Calculated properties

HISS run on orthorhombic Ca3Mg2Al [Cmmm, orthorhombic], neutral Al vacancy, 36-atom host supercell finished: density of states within about 0.4 eV of the Fermi energy = 0.555 states/eV per atom